Computed values

Q: What does r²SCAN+rVV10 give for interstitial Ru in galena (PbS) (space group Fm-3m) (remark: this charge state isn't settled)?
A: The dNN(Ru–S) at q = +2 is 2.41 angstrom and the dNN(Ru–S) at q = 0 is 2.38 angstrom.

Q: What does r2SCAN give for interstitial Ru in Zn4SeS3 (space group P-43m) (an ordered alloy)?
A: The dNN(Ru–S) at q = +2 is 2.60 angstrom, the dNN(Ru–Zn) at q = +1 is 2.59 angstrom, the dNN(Ru–Zn) at q = 0 is 2.53 angstrom and the dNN(Ru–S) at q = -1 is 2.30 angstrom.